Calculated properties

HSE06 ΔSCF on r2SCAN+rVV10 geometries predicts that a Si atom (in H4Si2; bonded to 2 H and Si, and to N of the surface; one of 2 alike) of reacted Si2H6 (split into H4Si2 (on N) and 2 × H (on Ga)) on clean GaN(10-10) (at a coverage of 1.01/nm²) (remark: its lab check passed, but had no case like this; other products may be lower) has a Si 2p3/2 BE (vs. E_vac of the adsorbate-free surface, one-point calibration to experiment) of 106.08 eV.
r2SCAN with semicore states gives an O atom (bonded to 4 In at 2.11 to 2.51 Å) in a-InZnO (In:Zn = 1:3) (no defects, quench #6) (remark: such values missed their lab check; a learned potential made the glass) a nuclear quadrupole coupling constant C_Q of ¹⁷O of 1.97 MHz.
r2SCAN molecular dynamics predicts that the recoil ejection of InF from the surface of HF-dosed clean amorphous InGaZnO4, 3.4 HF/nm² (InF launched outward along the surface normal with 13.99 eV, all its atoms at one velocity, 4 In-O surface bonds, In 1.92 Å below the highest atom, 1.16 nm² cell at 0 K, single run, the outgoing fragment being the kicked atoms with any ligands still hanging on, minus any that broke away) (remark: a learned potential made the glass) has a kinetic energy of the leaving fragment in the normal direction, t = 119.8 fs of 1.66 eV, a kinetic energy of the leaving fragment in the normal direction, t = 157.3 fs of 1.13 eV and a kinetic energy of the leaving fragment in the normal direction, t = 196.3 fs of 1.02 eV.
HSE06-D3(BJ)//r2SCAN+rVV10 gives the etch step (*Ge)(*GeH)2GeCl + H2O(g) → (*Ge)(*GeH)GeCl(OH) + *GeH2 (H2O breaking the Ge-Ge chain bond) on Ge(110) with a single hydrogen atom chemisorbed on each first-layer germanium atom (lateral cell size: 1.36 nm²) (remark: not checked against measurements) a pre-reaction adsorption energy (negative = favorable) of -0.22 eV and a reaction energy from separated reactants to product of 1.35 eV.